Simulation summary

We ran DFT (r2SCAN) on NbN (space group Fm-3m) (in tension along [221], other stresses relaxed) (remark: in r2SCAN the structure is unstable, or nearly so, even before it's strained) and found that its true axial stress σ_t under 1% tensile strain is 1.97 GPa, its true axial stress σ_t under 2.5% tensile strain is 5.21 GPa, its true axial stress σ_t under 5% tensile strain is 10.4 GPa, its true axial stress σ_t under 6.2% tensile strain is 12.4 GPa, its true axial stress σ_t under 7.5% tensile strain is 13.6 GPa and its true axial stress σ_t under 8.1% tensile strain is 13.4 GPa.

When Re (space group P63/mmc) (in tension along [10-10], other stresses relaxed) is calculated with RPBE (remark: in r2SCAN the structure is unstable, or nearly so, even before it's strained), the true axial stress σ_t under 1% tensile strain is 4.33 GPa, the true axial stress σ_t under 2.5% tensile strain is 10.3 GPa, the true axial stress σ_t under 5% tensile strain is 18.6 GPa, the true axial stress σ_t under 7.5% tensile strain is 24.9 GPa, the true axial stress σ_t under 10% tensile strain is 29.9 GPa and the true axial stress σ_t under 12.5% tensile strain is 34.4 GPa.

When Pt (space group Fm-3m) (in tension along [111], other stresses relaxed) is calculated with DFT-PBEsol (remark: sensitive to the electronic smearing; past the first instability in r2SCAN), the true axial stress σ_t under 20% tensile strain is 26.4 GPa, the true axial stress σ_t under 22.5% tensile strain is 26.8 GPa, the true axial stress σ_t under 25% tensile strain is 26.7 GPa, the true axial stress σ_t under 27.5% tensile strain is 26.2 GPa and the true axial stress σ_t under 30% tensile strain is 25.5 GPa.

When BP (space group F-43m) (in tension along [110], other stresses relaxed) is calculated with DFT-PBEsol (remark: past the first instability in r2SCAN), the true axial stress σ_t under 22.5% tensile strain is 42.0 GPa, the true axial stress σ_t under 25% tensile strain is 42.7 GPa, the true axial stress σ_t under 27.5% tensile strain is 43.2 GPa, the true axial stress σ_t under 30% tensile strain is 43.4 GPa, the true axial stress σ_t under 32.5% tensile strain is 42.8 GPa and the true axial stress σ_t under 35% tensile strain is 41.9 GPa.

When NaCl (space group Fm-3m) (in tension along [111], other stresses relaxed) is calculated with RPBE (remark: past the first instability in r2SCAN), the true axial stress σ_t under 37.5% tensile strain is 9.16 GPa, the true axial stress σ_t under 40% tensile strain is 9.36 GPa, the true axial stress σ_t under 42.5% tensile strain is 9.50 GPa, the true axial stress σ_t under 45% tensile strain is 9.60 GPa, the true axial stress σ_t under 47.5% tensile strain is 9.64 GPa and the true axial stress σ_t under 50% tensile strain is 9.63 GPa.

When BN (space group P63/mmc) (layered hexagonal structure, in tension along [2-1-10], other stresses relaxed) is calculated with rev-vdW-DF2, the true axial stress σ_t under 15% tensile strain is 85.3 GPa, the true axial stress σ_t under 17.5% tensile strain is 93.5 GPa, the true axial stress σ_t under 20% tensile strain is 98.6 GPa and the true axial stress σ_t under 22.5% tensile strain is 103.3 GPa.

When TiSi2 (space group P6222) (C40 structure, in tension along [10-10], other stresses relaxed) is calculated with DFT-PBEsol, the true axial stress σ_t under 1% tensile strain is 3.13 GPa, the true axial stress σ_t under 2.5% tensile strain is 7.36 GPa, the true axial stress σ_t under 5% tensile strain is 13.3 GPa, the true axial stress σ_t under 7.5% tensile strain is 17.9 GPa, the true axial stress σ_t under 10% tensile strain is 21.3 GPa and the true axial stress σ_t under 12.5% tensile strain is 23.6 GPa.

When RuO2 (space group P42/mnm) (rutile-type structure, in tension along [110], other stresses relaxed) is calculated with DFT-PBEsol (remark: past the first instability in r2SCAN), the true axial stress σ_t under 4.4% tensile strain is 16.8 GPa, the true axial stress σ_t under 5% tensile strain is 18.6 GPa, the true axial stress σ_t under 6.2% tensile strain is 21.0 GPa, the true axial stress σ_t under 6.9% tensile strain is 21.3 GPa, the true axial stress σ_t under 7.2% tensile strain is 21.0 GPa and the true axial stress σ_t under 7.5% tensile strain is 12.9 GPa.

When NiAl (space group Pm-3m) (in uniaxial strain normal to (110), lateral lattice held) is calculated with DFT (r2SCAN), the true axial stress σ_t under 1.2% tensile strain is 3.75 GPa, the true axial stress σ_t under 3% tensile strain is 8.82 GPa, the true axial stress σ_t under 6% tensile strain is 15.9 GPa and the true axial stress σ_t under 9% tensile strain is 21.4 GPa.

When InAs (space group F-43m) (under a constant hydrostatic pressure of 4 GPa, in tension along [111], other stresses relaxed, stress and strain counted from the hydrostatic state) is calculated with DFT-PBEsol, the true axial stress σ_t under 1% tensile strain is 0.95 GPa, the true axial stress σ_t under 2.5% tensile strain is 2.39 GPa, the true axial stress σ_t under 5% tensile strain is 4.81 GPa, the true axial stress σ_t under 7.5% tensile strain is 7.16 GPa, the true axial stress σ_t under 10% tensile strain is 9.38 GPa and the true axial stress σ_t under 12.5% tensile strain is 11.3 GPa.

When an ordered alloy with manganese at a site fraction x = 1/8 on the titanium sublattice of TiN (space group Fm-3m) (neutral Ti7MnN8 cell of symmetry Fm-3m, in tension along [100], other stresses relaxed) is calculated with DFT (r2SCAN), the true axial stress σ_t under 1% tensile strain is 4.59 GPa, the true axial stress σ_t under 2.5% tensile strain is 10.5 GPa, the true axial stress σ_t under 5% tensile strain is 18.4 GPa, the true axial stress σ_t under 7.5% tensile strain is 24.0 GPa, the true axial stress σ_t under 10% tensile strain is 27.8 GPa and the true axial stress σ_t under 12.5% tensile strain is 29.9 GPa.

When WC (space group P-6m2) (WC-type structure, in tension along [0001], other stresses relaxed) is calculated with RPBE, the true axial stress σ_t under 1% tensile strain is 8.37 GPa, the true axial stress σ_t under 2.5% tensile strain is 20.2 GPa, the true axial stress σ_t under 5% tensile strain is 37.7 GPa, the true axial stress σ_t under 7.5% tensile strain is 52.6 GPa, the true axial stress σ_t under 10% tensile strain is 65.3 GPa and the true axial stress σ_t under 12.5% tensile strain is 76.1 GPa.

We ran DFT-PBEsol on Al3Ta (space group I4/mmm) (D022 structure, in tension along [111], other stresses relaxed) (remark: past the first instability in r2SCAN) and found that its true axial stress σ_t under 30% tensile strain is 20.9 GPa.

We ran DFT-PBEsol on TaN (space group P-62m) (ε-phase structure, in tension along [0001], other stresses relaxed) and found that its true axial stress σ_t under 1% tensile strain is 5.93 GPa, its true axial stress σ_t under 2.5% tensile strain is 14.2 GPa, its true axial stress σ_t under 5% tensile strain is 26.7 GPa, its true axial stress σ_t under 7.5% tensile strain is 36.6 GPa, its true axial stress σ_t under 10% tensile strain is 44.7 GPa and its true axial stress σ_t under 12.5% tensile strain is 51.6 GPa.

We ran DFT (r2SCAN) on AlNi3 (space group Pm-3m) (L12 structure, in tension along [111], other stresses relaxed) (remark: past the first instability in PBEsol) and found that its true axial stress σ_t under 27.5% tensile strain is 34.4 GPa.

When an ordered alloy with phosphorus at a site fraction x = 1/16 on the tungsten sublattice of W (space group Im-3m) (neutral W15P cell of symmetry Pm-3m, in tension along [100], other stresses relaxed) is calculated with DFT (r2SCAN), the true axial stress σ_t under 1% tensile strain is 3.50 GPa, the true axial stress σ_t under 2.5% tensile strain is 8.29 GPa, the true axial stress σ_t under 5% tensile strain is 14.9 GPa, the true axial stress σ_t under 7.5% tensile strain is 20.0 GPa, the true axial stress σ_t under 10% tensile strain is 23.6 GPa and the true axial stress σ_t under 12.5% tensile strain is 25.5 GPa.

When Si2N2O (space group Cmc21) (sinoite structure, axes c < b < a, in tension along [001], other stresses relaxed) is calculated with DFT (r2SCAN), the true axial stress σ_t under 1% tensile strain is 3.33 GPa, the true axial stress σ_t under 2.5% tensile strain is 8.29 GPa, the true axial stress σ_t under 5% tensile strain is 16.4 GPa, the true axial stress σ_t under 7.5% tensile strain is 24.2 GPa, the true axial stress σ_t under 10% tensile strain is 31.5 GPa and the true axial stress σ_t under 12.5% tensile strain is 38.0 GPa.

We ran DFT (r2SCAN) on HfN (space group Fm-3m) (in tension along [111], other stresses relaxed) and found that its true axial stress σ_t under 15% tensile strain is 47.7 GPa and its true axial stress σ_t under 17.5% tensile strain is 55.1 GPa.

When GaSb (space group F-43m) (in uniaxial strain normal to (111), lateral lattice held) is calculated with DFT (r2SCAN), the true axial stress σ_t under 1.2% tensile strain is 1.28 GPa, the true axial stress σ_t under 3% tensile strain is 3.09 GPa, the true axial stress σ_t under 6% tensile strain is 5.68 GPa, the true axial stress σ_t under 9% tensile strain is 7.70 GPa, the true axial stress σ_t under 12% tensile strain is 9.04 GPa and the true axial stress σ_t under 15% tensile strain is 9.64 GPa.

We ran DFT-PBEsol on Co (space group Fm-3m) (in tension along [100], other stresses relaxed) (remark: past the first instability in PBEsol) and found that its true axial stress σ_t under 30% tensile strain is 40.1 GPa, its true axial stress σ_t under 32.5% tensile strain is 40.6 GPa, its true axial stress σ_t under 35% tensile strain is 41.0 GPa, its true axial stress σ_t under 37.5% tensile strain is 41.0 GPa, its true axial stress σ_t under 40% tensile strain is 40.9 GPa and its true axial stress σ_t under 42.5% tensile strain is 40.8 GPa.

When WSi2 (space group I4/mmm) (C11b structure, in tension along [111], other stresses relaxed) is calculated with DFT (r2SCAN) (remark: past the first instability in r2SCAN), the true axial stress σ_t under 19.7% tensile strain is 39.8 GPa and the true axial stress σ_t under 20% tensile strain is 40.3 GPa.

We ran RPBE on TiO2 (space group P42/mnm) (rutile-type structure, in tension along [001], other stresses relaxed) (remark: past the first instability in r2SCAN) and found that its true axial stress σ_t under 1% tensile strain is 3.42 GPa, its true axial stress σ_t under 2.5% tensile strain is 8.10 GPa, its true axial stress σ_t under 5% tensile strain is 14.8 GPa, its true axial stress σ_t under 7.5% tensile strain is 20.3 GPa, its true axial stress σ_t under 10% tensile strain is 24.7 GPa and its true axial stress σ_t under 12.5% tensile strain is 28.5 GPa.